AlGeO$_{3}$ [P$\bar{3}$1m], carriers: both
functional: HSE
minimum eigenvalue of the electron effective mass tensor at the HSE06 level: 0.35 m_0
HSE06 electron effective mass along the heaviest direction: 0.49 m_0
assured DOS mass m$_{d}$* for electrons from HSE06: 0.43 m_0
n-type Fermi surface complexity factor N$_{v}$*K* from HSE06: 1
assured n-type complexity factor calculated with the HSE06 hybrid functional: 1
HSE06 minimum direct CB1–CB2 splitting near the CBM: 2.16 eV

(NO)(PF6) [P212121]
functional: r²SCAN+rVV10
calculated density: 2.77 g cm⁻³
signed distance to the hull of all other phases (positive above): -41 meV/atom
cohesive energy: 3.97 eV per atom